Within DFT-PBEsol, Ir$_2$Ni$_4$GaSi (P$\bar{4}$m2) is found to have an a-axis length of 3.744 angstrom and a lattice parameter c of 6.784 angstrom.
Within DFT-PBEsol, ScCuOS (P4/nmm) is found to have an a-axis length of 3.602 angstrom, a lattice parameter c of 8.128 angstrom, a ρ of 4.931 g/cm^3, an average nearest-neighbor distance of 2.218 angstrom and a shortest interatomic distance of 2.071 angstrom.
In$_{Sn}$ (site 2 of 3) in Sn$_3$PtS$_3$Se$_5$ (P3m1) (1 out of 9) was studied in r²SCAN+rVV10, where its a-axis length equals 3.754 angstrom, its lattice parameter c equals 22.88 angstrom, its ⟨d⟩ from the doped site to its 6 NNs equals 2.682 angstrom and its volume change per atom equals -2.290 %.
Zr$_5$Sn$_3$N (P6$_3$/mcm) was studied in DFT-r2SCAN, where its a-axis length equals 8.452 angstrom and its lattice parameter c equals 5.775 angstrom.